## CuGePS (space group R3m, rhombohedral), (11-20) surface plane, 7.5 Å thin film
HSE06 hybrid DFT results
E_vac − E_CBM: 4.54 eV

## Al4CoPtRu2 (space group P4/mmm, tetragonal), ruthenium-site iron (site 1 of 2), on 1 of 8 sublattice sites
PBEsol+DMFT results
maximum long-time d-shell magnetic moment in the paramagnetic phase: 1.035 μ_B
largest equal-time local magnetic moment of any d shell: 1.841 μ_B

## Zr2Al4C5 (space group C2/m, monoclinic), aluminum-site copper (site 2 of 2), on 1 of 12 sublattice sites
mBEEF results
remark: doubtful: it includes the strain energy of another functional's geometry
substitution energy: 3.32 eV

## Al4NiRu3 (space group I4/mmm, tetragonal), nickel-site platinum, on 1 of 4 sublattice sites
optPBE-vdW results
remark: doubtful: it includes the strain energy of another functional's geometry
substitution energy: -0.92 eV

## MgAlInSnO6 (space group R3)
r2SCAN meta-GGA results
remark: doubtful
hole effective mass (harmonic mean over directions): 1.747 m_e

## FrLiZnPo2 (space group I-4m2), (100) surface, 9.1 Å film
r2SCAN+D3(BJ)-ATM results
VBM depth below vacuum: 4.33 eV

## PbCGe2Si6 (space group Cm, monoclinic)
PET-MAD-S 1.6 (machine-learned potential) results
VRH shear modulus G: 51.86 GPa
Hill-averaged Young's modulus: 128.3 GPa
maximum phonon frequency at Γ (simulation cell): 704.4 cm⁻¹
excess enthalpy over a mechanical mixture of Imm2 CGeSi3 and Imm2 PbGeSi3: 78.64 meV atom⁻¹
Hill-averaged Poisson ratio: 0.237
longitudinal sound velocity v_l (polycrystalline): 5.784 km s⁻¹

## ordered ScSe0.75S0.25 (space group Cmmm, orthorhombic), selenium-site boron (site 2 of 2), on 1 of 12 sublattice sites
GGA-PBEsol results
DOS near E_F (about ±0.4 eV): 0.469 states/eV per atom